{"formula": "β-Si3N4", "sg": "P63/m", "case": "interstitial C, charge -2, no free-carrier scattering, averaged over directions", "xc": "r²SCAN + T-matrix and Boltzmann transport", "remark": "this method missed its lab check on dopants that give free carriers; the defect's scattering is probably a little low; this method makes the pure crystal's conductivity far too high; a defect's relative effect may be much too large", "concentration of defects at which the phonon thermal conductivity at room temperature falls by 10% [cm^-3]": 4.9e+18, "concentration of defects at which the phonon thermal conductivity at room temperature falls by 50% [cm^-3]": 5.8e+19}
{"formula": "wurtzite aluminum nitride", "case": "Ni_i, charge state +1, 1 unpaired electron, free-carrier scattering neglected, directionally averaged", "xc": "HSE06 (partly with r²SCAN force constants) + T-matrix and Boltzmann transport", "remark": "the same calculation in r2SCAN missed its lab check on dopants that give free carriers; the defect's scattering is probably a little low; leaves out scattering by the defect's spin or reorientation", "concentration of defects at which the phonon thermal conductivity at room temperature falls by 10% [cm^-3]": 2.3e+18, "concentration of defects at which the phonon thermal conductivity at room temperature falls by 50% [cm^-3]": 4e+19}
{"formula": "AlSb", "sg": "F-43m", "case": "Zr on Al's site, charge +1, no free-carrier scattering", "xc": "PBEsol (partly with r²SCAN force constants) + T-matrix and Boltzmann transport", "remark": "the same calculation in r2SCAN missed its lab check on dopants that give free carriers; the defect's scattering is probably a little low", "concentration of defects at which the phonon thermal conductivity at room temperature falls by 10% [cm^-3]": 2.4e+18, "concentration of defects at which the phonon thermal conductivity at room temperature falls by 50% [cm^-3]": 5e+19}
{"formula": "bixbyite In2O3", "sg": "Ia-3", "case": "Se on O's site, charge +4, Se relaxed off the site, like an interstitial beside a vacancy, no free-carrier scattering", "xc": "r²SCAN + T-matrix and Boltzmann transport", "remark": "this method missed its lab check on dopants that give free carriers; the defect's scattering is probably a little low", "concentration of defects at which the phonon thermal conductivity at room temperature falls by 10% [cm^-3]": 7.7e+18, "concentration of defects at which the phonon thermal conductivity at room temperature falls by 50% [cm^-3]": 1.4e+20}
{"formula": "wurtzite GaN", "sg": "P63mc", "case": "interstitial Fe, charge +3, 5 unpaired electrons, no free-carrier scattering, averaged over directions", "xc": "PBEsol (partly with r²SCAN force constants) + T-matrix and Boltzmann transport", "remark": "the same calculation in r2SCAN missed its lab check on dopants that give free carriers; the defect's scattering is probably a little low; leaves out scattering by the defect's spin or reorientation", "concentration of defects at which the phonon thermal conductivity at room temperature falls by 10% [cm^-3]": 3.9e+18, "concentration of defects at which the phonon thermal conductivity at room temperature falls by 50% [cm^-3]": 6.2e+19}
{"formula": "zinc-blende aluminum phosphide", "case": "Mg_i, q = +2, no scattering by free electrons or holes", "xc": "PBEsol (partly with r²SCAN force constants) + T-matrix and Boltzmann transport", "remark": "the same calculation in r2SCAN missed its lab check on dopants that give free carriers; the defect's scattering is probably a little low", "concentration of defects at which the phonon thermal conductivity at room temperature falls by 10% [cm^-3]": 1.5e+19, "concentration of defects at which the phonon thermal conductivity at room temperature falls by 50% [cm^-3]": 2.5e+20}
{"formula": "zinc-blende Ge0.5Si0.5", "case": "O_Ge, charge state -1, 1 unpaired e⁻, O relaxed off-site like an interstitial next to a vacancy, ordered model, free-carrier scattering excluded", "xc": "r²SCAN + T-matrix and Boltzmann transport", "remark": "this method missed its lab check on dopants that give free carriers; leaves out scattering by the defect's spin or reorientation; the real, disordered material conducts heat much less well", "concentration of defects at which the phonon thermal conductivity at room temperature falls by 10% [cm^-3]": 1.5e+18, "concentration of defects at which the phonon thermal conductivity at room temperature falls by 50% [cm^-3]": 2.2e+19}
{"formula": "argutite (germanium dioxide)", "case": "vacancy on O's site, uncharged defects, mean over crystal directions", "xc": "PBEsol (partly with r²SCAN force constants) + T-matrix and Boltzmann transport", "remark": "the same calculation in r2SCAN missed its lab check; a lower structure may have been missed; this charge state may not be the stable one", "concentration of defects at which the phonon thermal conductivity at room temperature falls by 10% [cm^-3]": 1.7e+19, "concentration of defects at which the phonon thermal conductivity at room temperature falls by 50% [cm^-3]": 2.8e+20}
{"formula": "3C-silicon carbide", "sg": "F-43m", "case": "Cr_i, charge state +1, 5 unpaired electrons, free-carrier scattering neglected", "xc": "r²SCAN + T-matrix and Boltzmann transport", "remark": "this method missed its lab check on dopants that give free carriers; the defect's scattering is probably a little low; leaves out scattering by the defect's spin or reorientation; may not be converged in the phonon mesh", "concentration of defects at which the phonon thermal conductivity at room temperature falls by 10% [cm^-3]": 3.8e+18, "concentration of defects at which the phonon thermal conductivity at room temperature falls by 50% [cm^-3]": 6.7e+19}
{"formula": "beta-Ga2O3", "sg": "C2/m", "case": "V on Ga's site, octahedral Ga site, charge +2, no free-carrier scattering, averaged over directions", "xc": "HSE06 (partly with r²SCAN force constants) + T-matrix and Boltzmann transport", "remark": "the same calculation in r2SCAN missed its lab check on dopants that give free carriers; the defect's scattering is probably a little low; the change in the bonds probably reaches beyond the atoms calculated", "concentration of defects at which the phonon thermal conductivity at room temperature falls by 10% [cm^-3]": 3.7e+19, "concentration of defects at which the phonon thermal conductivity at room temperature falls by 50% [cm^-3]": 6.5e+20}
{"formula": "ZnInGaO4", "sg": "R3m", "case": "Pb on Ga's site, ordered model, charge +1, no free-carrier scattering, averaged over directions", "xc": "PBEsol (partly with r²SCAN force constants) + T-matrix and Boltzmann transport", "remark": "the same calculation in r2SCAN missed its lab check on dopants that give free carriers; the defect's scattering is probably a little low; the real, disordered material conducts heat much less well", "concentration of defects at which the phonon thermal conductivity at room temperature falls by 10% [cm^-3]": 2.6e+19, "concentration of defects at which the phonon thermal conductivity at room temperature falls by 50% [cm^-3]": 5.7e+20}
{"formula": "diamond-cubic germanium", "case": "Cr_i, charge state +1, 5 unpaired electrons, free-carrier scattering neglected", "xc": "r²SCAN + T-matrix and Boltzmann transport", "remark": "this method missed its lab check on dopants that give free carriers; leaves out scattering by the defect's spin or reorientation", "concentration of defects at which the phonon thermal conductivity at room temperature falls by 10% [cm^-3]": 1.1e+19, "concentration of defects at which the phonon thermal conductivity at room temperature falls by 50% [cm^-3]": 2.3e+20}